crystal, symmetry, system, method, substitutional energy [eV]
SC16 gallium(III) arsenide, -, "Ga-site Be, sublattice concentration 1/32", SevenNet-0 (machine-learned potential), 0.31
U2Ru2Sn, P4/mbm, "Pb substituting for Sn, 1 in 6", PET-OMat-S (machine-learned potential), 0.84